{"formula": "amorphous form of InGaZnO₄", "case": "O atom (of a hydroxyl; neighbours Ga at 2.02 Å (which has 5 O), Zn at 2.02 Å (5 O), Ga at 2.08 Å (5 O); H at 0.970 Å; 0.97 Å from the defect) at interstitial H (charge +1; as a hydroxyl; nearest metals Ga at 2.4 Å, Ga at 2.7 Å, Zn at 2.7 Å, Ga at 2.8 Å and Ga at 3.2 Å)", "xc": "HSE06 on r2SCAN geometries", "remark": "such values missed their lab check; a learned potential made the glass; includes a lasting rearrangement of the glass", "¹⁷O quadrupolar coupling constant C_Q [MHz]": -6.34, "quadrupolar asymmetry": 0.10}